{"compound": "GaSe", "system": "sheet", "method": "r2SCAN", "average two-dimensional elastic modulus E2D [N/m]": 77.39}
{"compound": "lead chloride iodide", "system": "2D form", "method": "revPBE", "average two-dimensional elastic modulus E2D [N/m]": 13.78}
{"compound": "Ga6Se3Te2S", "system": "sheet", "method": "PET-OMat-S (machine-learned potential)", "average two-dimensional elastic modulus E2D [N/m]": 61.19}
{"compound": "Al2TeS", "system": "sheet", "method": "r2SCAN", "average two-dimensional elastic modulus E2D [N/m]": 72.56}
{"compound": "boron phosphide", "system": "2D form", "method": "GFN1-xTB (tight binding)", "average two-dimensional elastic modulus E2D [N/m]": 124.8}
{"compound": "chromium(III) oxychloride", "system": "2D form", "method": "r2SCAN+rVV10", "average two-dimensional elastic modulus E2D [N/m]": 146.3, "max. atomic spin moment ms [Bohr magnetons]": 2.436}
{"compound": "tin diselenide", "system": "2D form", "method": "r2SCAN+D3(BJ)-ATM", "average two-dimensional elastic modulus E2D [N/m]": 65.71}
{"compound": "HfSSe", "system": "2D form", "method": "PBE", "average two-dimensional elastic modulus E2D [N/m]": 71.80}
{"compound": "In₂GaAl₃Te₆ (indium gallium aluminum telluride)", "system": "2D form", "method": "PBE", "average two-dimensional elastic modulus E2D [N/m]": 48.67}
{"compound": "Ba3SrF4I4", "system": "sheet", "method": "MACE-MPA-0 (machine-learned potential)", "average two-dimensional elastic modulus E2D [N/m]": 32.56}
{"compound": "Ga₆TeSe₂S₃", "system": "2D form", "method": "PBE", "average two-dimensional elastic modulus E2D [N/m]": 67.20}